First-principles data

With PET-OMat-S (machine-learned potential), we obtain for ZnCdHfGeO6 in R3 (+2.25% biaxial strain in the (0001) plane, other dimensions held) an E_strained − E_unstrained of 15.90 meV/atom and a ⟨σ_∥⟩ (tension positive) of 9.405 GPa.

Calculations on Ga6SbAs5 in P3m1 (+4.5% biaxial strain in the (11-20) plane) with MS2 yield an E_strained − E_unstrained of 40.73 meV/atom and a ⟨σ_∥⟩ (tension positive) of 5.846 GPa.

Calculations on GeSi15 in Amm2 (+1.5% biaxial strain in the (010) plane) with Tersoff (force field) yield an E_strained − E_unstrained of 5.336 meV/atom and a ⟨σ_∥⟩ (tension positive) of 2.799 GPa.

With MACE-MPA-0 (machine-learned potential), we obtain for Co3Pd2Ni3 in Pm (-1% biaxial strain in the (001) plane) an E_strained − E_unstrained of 3.003 meV/atom and a ⟨σ_∥⟩ (tension positive) of -4.048 GPa.

Calculations on Mg2Pd3O8 in P6_3mc (+2.25% shear strain between [1-100] and [0001]) with PBEsol yield an E_strained − E_unstrained of 0.775 meV/atom and a σ_shear of 0.952 GPa.

Calculations on SnPb3Se4 in Cmmm (+0.75% biaxial strain in the (001) plane) with PBE yield an E_strained − E_unstrained of 0.683 meV/atom and a ⟨σ_∥⟩ (tension positive) of 0.589 GPa.

With PBEsol, we obtain for Cs2SnGeBr3Cl3 in Pmmm (+3% biaxial strain in the (001) plane, other dimensions held) (remark: doubtful) an E_strained − E_unstrained of 10.35 meV/atom.

With optB88-vdW, we obtain for Ta2Nb2AsP3 in Cm (-2.4% biaxial strain in the (010) plane) an E_strained − E_unstrained of 19.05 meV/atom and a ⟨σ_∥⟩ (tension positive) of -7.910 GPa.

With rigid-ion Morse (force field), we obtain for rutile tin dioxide in P4_2/mnm (-2% uniaxial strain along [100]) an E_strained − E_unstrained of 2.662 meV/atom and a uniaxial stress (+ tensile, − compressive) of -3.521 GPa.

Calculations on GeSiN2O in P2_1 (+0.75% biaxial strain in the (100) plane) with PET-OMAD-S (machine-learned potential) yield an E_strained − E_unstrained of 1.036 meV/atom and a ⟨σ_∥⟩ (tension positive) of 1.693 GPa.

Calculations on SrCaTi2O6 in I-42m (+1% uniaxial strain along [110]) with PBE yield an E_strained − E_unstrained of 0.588 meV/atom and a uniaxial stress (+ tensile, − compressive) of 2.254 GPa.

With PBE, we obtain for delafossite ScCuO2 in R-3m (+2.4% uniaxial strain along [0001]) an E_strained − E_unstrained of 6.523 meV/atom.

With MACE-MPA-0 (machine-learned potential), we obtain for Ti4CN3 in Cmmm (+1.2% uniaxial strain along [001]) an E_strained − E_unstrained of 1.957 meV/atom and a uniaxial stress (+ tensile, − compressive) of 5.403 GPa.

With MACE-MPA-0 (machine-learned potential), we obtain for CsBa2AsCl2 in P-6m2 (+0.75% uniaxial strain along [11-20]) an E_strained − E_unstrained of 0.202 meV/atom and a uniaxial stress (+ tensile, − compressive) of 0.224 GPa.

Calculations on ordered Ga0.75Al0.25N in Amm2 (+2% uniaxial strain along [010], other dimensions held) with MACE-MPA-0 (machine-learned potential) yield an E_strained − E_unstrained of 4.641 meV/atom and a uniaxial stress (+ tensile, − compressive) of 6.483 GPa.

Calculations on WMoSe2Te2 in P-6m2 (+1.2% biaxial strain in the (0001) plane) with MACE-MPA-0+D3(BJ) (machine-learned potential) yield an E_strained − E_unstrained of 3.467 meV/atom and a ⟨σ_∥⟩ (tension positive) of 2.057 GPa.

Calculations on bct tin in I4/mmm (+1.2% biaxial strain in the (110) plane) with GFN1-xTB (tight binding) (remark: doubtful: it relaxed to a cell whose proportions differ from the given one's by over 8%) yield an E_strained − E_unstrained of 2.993 meV/atom and a ⟨σ_∥⟩ (tension positive) of 1.286 GPa.

Calculations on SnGe3O8 in P2 (+2% uniaxial strain along [001], other dimensions held) with PBEsol yield an E_strained − E_unstrained of 4.379 meV/atom and a uniaxial stress (+ tensile, − compressive) of 7.540 GPa.

Calculations on sodium bismuth sulfide (NaBiS2) in I4_1/amd (+2% biaxial strain in the (001) plane) with PET-OMat-S (machine-learned potential) yield an E_strained − E_unstrained of 7.903 meV/atom and a ⟨σ_∥⟩ (tension positive) of 2.488 GPa.

With SevenNet-l3i5+D3(BJ) (machine-learned potential), we obtain for α-Bi2SeO5 (+1.5% uniaxial strain along [001]) an E_strained − E_unstrained of 1.009 meV/atom and a uniaxial stress (+ tensile, − compressive) of 1.356 GPa.

With EAM (force field), we obtain for Fe3Co2Ni in Cmmm (+1.5% biaxial strain in the (010) plane, other dimensions held) (remark: doubtful: it relaxed to a cell whose proportions differ from the given one's by over 8%) an E_strained − E_unstrained of 6.100 meV/atom and a ⟨σ_∥⟩ (tension positive) of 5.507 GPa.

With PET-MAD-S 1.6 (machine-learned potential), we obtain for hexagonal nickel selenide (+2% biaxial strain in the (11-20) plane) an E_strained − E_unstrained of 4.128 meV/atom and a ⟨σ_∥⟩ (tension positive) of 2.059 GPa.

Calculations on bcc iron in Im-3m (+3% biaxial strain in the (111) plane) with PBEsol (remark: doubtful) yield an E_strained − E_unstrained of 23.66 meV/atom.

Calculations on Sn3GeO8 in Immm (+1.5% biaxial strain in the (100) plane) with SevenNet-l3i5+D3(BJ) (machine-learned potential) yield an E_strained − E_unstrained of 4.517 meV/atom and a ⟨σ_∥⟩ (tension positive) of 4.013 GPa.